r2SCAN with HSE06 band edges run on H-type lanthanum disilicate (#2), vacancy on the O sublattice, Wyckoff position 2i (0.06, 0.98, 0.15), at the chemical potential limit that most favours the defect (remark: further charges may be stable) finished: formation energy at the VBM for charge state +2 = -5.01 eV, formation energy at the VBM for charge state +1 = -2.40 eV, formation energy at the VBM for charge state 0 = 0.99 eV, formation energy at the VBM for charge state -1 = 6.90 eV, formation energy at the VBM for charge state -2 = 13.28 eV
r2SCAN with HSE06 band edges run on gittinsite (CaZrSi2O7), vacancy on the Si sublattice, under the most favorable growth conditions for the defect finished: formation energy at the VBM for charge state -2 = 11.81 eV, formation energy at the VBM for charge state -3 = 15.40 eV, formation energy at the VBM for charge state -4 = 18.50 eV
r2SCAN+rVV10 with HSE06 band edges run on C14H6K2O18Tb2 (P-1), N on O's site, site 2i at 0.48 0.93 0.21, in equilibrium with the phases into which the crystal would decompose (remark: further charges may be stable) finished: formation energy at the VBM for charge state +1 = -0.06 eV
r2SCAN+rVV10 with HSE06 band edges run on tetradymite-type Bi2TeSe2, Ni replacing Bi, under the most favorable growth conditions for the defect (remark: further charges may be stable) finished: formation energy at the VBM for charge state +1 = 1.05 eV, formation energy at the VBM for charge state 0 = 1.28 eV, formation energy at the VBM for charge state -1 = 1.47 eV, formation energy at the VBM for charge state -2 = 2.72 eV, formation energy at the VBM for charge state -3 = 3.74 eV
r2SCAN with HSE06 band edges run on monoclinic CuBeGaSe3 (#8), Mg replacing Cu, under the most favorable growth conditions for the defect finished: formation energy at the VBM for charge state +1 = -0.07 eV, formation energy at the VBM for charge state -1 = 3.11 eV
r2SCAN with HSE06 band edges run on monoclinic ZrGe2O6 (#15), vacancy on the O sublattice, at (0.13, 0.49, 0.95), Wyckoff 8f, defect E_form minimized over allowed chemical potentials finished: formation energy at the VBM for charge state +2 = -5.54 eV, formation energy at the VBM for charge state 0 = 0.47 eV, formation energy at the VBM for charge state -1 = 5.40 eV, formation energy at the VBM for charge state -2 = 10.38 eV
r2SCAN with HSE06 band edges run on t-zirconia, interstitial Ni atom, under the most favorable growth conditions for the defect (remark: further charges may be stable) finished: formation energy at the VBM for charge state +4 = -6.87 eV, formation energy at the VBM for charge state +3 = -5.17 eV, formation energy at the VBM for charge state +2 = -3.50 eV, formation energy at the VBM for charge state +1 = -0.04 eV, formation energy at the VBM for charge state 0 = 4.27 eV
r2SCAN+rVV10 with HSE06 band edges run on HgCdS2 (Pmn21), N on S's site, site 2a at 0 0.42 0.12, in the growth that favours it most finished: formation energy at the VBM for charge state +3 = 3.26 eV, formation energy at the VBM for charge state +2 = 3.38 eV, formation energy at the VBM for charge state -1 = 4.67 eV
r2SCAN with HSE06 band edges run on orthorhombic Mg2(SeO3)F2 (#62), interstitial Mg, under the most favorable growth conditions for the defect (remark: further charges may be stable) finished: formation energy at the VBM for charge state +2 = -2.34 eV, formation energy at the VBM for charge state +1 = 1.15 eV, formation energy at the VBM for charge state 0 = 4.70 eV
r2SCAN+rVV10 with HSE06 band edges run on CuAu-ordered InAlAs2 (P-4m2), As on Al's site, in the growth that favours it most finished: formation energy at the VBM for charge state +2 = 0.43 eV, formation energy at the VBM for charge state +1 = 0.68 eV, formation energy at the VBM for charge state 0 = 1.35 eV, formation energy at the VBM for charge state -1 = 3.13 eV, formation energy at the VBM for charge state -2 = 4.95 eV
r2SCAN with HSE06 band edges run on orthorhombic BaSbO(BO3) (#62), Be replacing B, under the most favorable growth conditions for the defect finished: formation energy at the VBM for charge state +1 = 0.60 eV, formation energy at the VBM for charge state 0 = 1.66 eV, formation energy at the VBM for charge state -1 = 3.25 eV
r2SCAN with HSE06 band edges run on brannerite-type zinc metavanadate, Li replacing Zn, under the most favorable growth conditions for the defect finished: formation energy at the VBM for charge state +3 = -2.15 eV, formation energy at the VBM for charge state +2 = -0.47 eV, formation energy at the VBM for charge state -1 = 2.55 eV